Calculated properties

Al3 As4 In1 in P-43m, C<sub>Al</sub>, chemically ordered alloy | HSE06 (remark: this method missed its lab check) | transition level above valence band (+1/0) 1.38 eV | transition level below conduction band (+1/0) 0.77 eV | transition level above valence band (0/-1) 1.68 eV | transition level below conduction band (0/-1) 0.47 eV
amorphous In-Ga-Zn oxide (In:Ga:Zn = 3:2:1), In atom (neighbours O at 2.05, 2.22, 2.24, 2.38 and 2.42 Å; H at 1.80 Å; nearest metal Zn at 2.86 Å; 1.8 Å from the defect) at interstitial H (charge -1; as H on metal; nearest metals In at 1.8 Å, Ga at 2.4 Å, Ga at 2.9 Å, In at 2.9 Å and Zn at 3.0 Å) | HSE06 ΔSCF on r2SCAN geometries (remark: not checked against measurements; a learned potential made the glass; usually not the lowest form at this charge; without the cell's charged background, about 0.2 eV higher per unit of positive charge) | core-level In 3d binding-energy shift (relative to its element's mean in the defect-free film) 0.06 eV
initially bare α-MoO3(010), after replacing 5.4 O per nm² by S, reaction O(surface) + H2S(g) → S(surface) + H2O(g), 1.29 nm^2 surface supercell | r2SCAN+rVV10 (remark: not checked against measurements; the slab may be too thin) | mean reaction energy (from zero up to this coverage) -0.12 eV | mean reaction energy (from 3.1 per nm² up to this coverage) -0.11 eV
InAlP2 in P-4m2, interstitial Mo, in the growth that favours it most, with chemical potentials relative to the elements of -0.66 eV for Mo | r2SCAN with HSE06 band edges (remark: a lower state may be missing; an unsure finite-size correction; not checked against measurements) | formation energy with Fermi level at valence band top (charge +3) 2.25 eV
bulk solid SnF<sub>4</sub> in I4/mmm, etch reaction SnF4(s) + CH3CN(g) → SnF4(CH3CN)(g) | ωB97M-V//r2SCAN+rVV10 (remark: only r2SCAN+rVV10 has a lab check's verdict) | overall reaction energy per atom removed 1.16 eV
α-aluminum(III) oxide in R-3c, Hf<sub>Al</sub>–Mg<sub>Al</sub> center, charge 0, atom: Mg with 6 O at 1.90 to 2.14 Å, part of the defect | r2SCAN | Bader charge of Mg (ground state) 1.66 e
clean Si(001)-2×1, band of the Ge-H stretch of GeH bonded to Ge and two Si (one mode per cell) at the reacting site after the step SiHCl3(g) → SiCl3* + H* (at the two atoms of one dimer (bare Ge and bare Ge)), 2.4 nm² cell | rev-vdW-DF2 (remark: the product may have lower forms) | harmonic wavenumber 1981 cm-1
amorphous InGaO_x (In/Ga = 3/1), O atom (neighbours In at 2.05 Å (which has 5 O), In at 2.08 Å (5 O), In at 2.12 Å (6 O)), sample 5, generated by quenching, no defect introduced | r2SCAN ΔSCF (remark: not checked against measurements; a learned potential made the glass) | core-level O 1s binding-energy shift (relative to its element's mean in the defect-free film) -0.26 eV
zinc-blende InAs in F-43m, Sb on In's site, charge +2 | HSE06 (partly with r2SCAN force constants) + T-matrix (remark: not checked against measurements; the defect's scattering is probably a little low; a charged defect's resonance can depend on the cell's size) | lowest resonant phonon-scattering frequency (sharp or broad, from the scattering phase shifts) 2.4 THz
the reaction Mo(N(CH3)2)4* → Mo(CH3NCH2)(N(CH3)2)3* + H* on Si-terminated tetragonal MoSi2(112) precovered with 4.8 H per nm², 1.65 nm² cell | harmonic transition-state theory on rev-vdW-DF2 (remark: this method missed its lab check on clean surfaces' barriers; the surface itself rearranges; any barrier to entering the layer is left out; may be too fast, as any rise to the separated fragments isn't counted) | log10 of the reaction probability per collision from the gas (300 °C, if the layer doesn't block it) 0.0
rutile-structured TiO<sub>2</sub> with 2 lanthanum substituted for titanium and 1 missing oxygen atom per 16 formula units, most stable configuration found, cell and ions fully relaxed, P1 symmetry, ideal rutile axes (a ≤ b) | PBEsol (remark: not checked against measurements; the rutile cell is partly reconstructed; the rutile cell can't hold a distortion that may lower it) | largest deviation of a cell angle from 90° 4.6 degrees
interstitial Ag in amorphous La<sub>2</sub>Si<sub>2</sub>O<sub>7</sub>, charge state -1, E<sub>F</sub> at midgap, averaged over the lowest-energy site of each cell | DD-PBE0 on r2SCAN geometries (remark: not checked against measurements; a learned potential made the glass) | solution energy (against a free Ag atom) 1.15 eV